Simulation summary

Al6Ga2Ru (space group P31m), neutral V_Al defect (13-fold site), periodic cell with 27 atoms by MVS → average DOS within approximately ±0.4 eV of the Fermi level 0.256 states/eV per atom
Cs5HBr4(100) (space group I4/mmm), 10.1 Å thick by HSE06 → electron affinity χ 1.16 eV
InCuAuPt(100) (space group I-4m2), 8.0 Å thick by r²SCAN → surface energy per unit area 1.26 J/m^2
C40 tungsten silicide, S_Si defect, 5.56% S-doped by HSE06 → calculated HOMO-LUMO gap 0.000 eV
Al4Rh3(0001) (space group R-3m), 20.2 Å thick by HSE12+SOC → calculated E_gap 0.00 eV
Pt4Si(100) (space group P4/nmm), 7.9 Å thick by r²SCAN (remark: doubtful) → average DOS within approximately ±0.2 eV of the Fermi level 0.649 states/eV per atom
alpha-gallium sesquioxide(0001) (space group R-3c), 4.5 Å thick by HSE06@PBE → calculated E_g (direct) 4.035 eV; vs measured: bulk Ga2O3 (α (corundum), R-3c): smallest direct gap 5.3 eV
AlNaSe2(110) (space group I-42d), 9.4 Å thick by GGA-PBEsol (remark: doubtful: this method may have relaxed the cell to another structure than the given one) → surface energy per unit area 0.42 J/m^2